DFT results

With r²SCAN, we obtain for Hf on Si's site near the interface of orthorhombic Hf0.5Zr0.5O2(100) on amorphous SiO2 (1.0 Å into the amorphous SiO2 from interface 2, at a site bonded to 5 O) (remark: one site in one model; shallow levels aren't counted) a stable charge state with the Fermi level at the VBM of orthorhombic Hf0.5Zr0.5O2 of 2 e and a q_stable at EF = E_CBM of orthorhombic Hf0.5Zr0.5O2 of 0.00 e.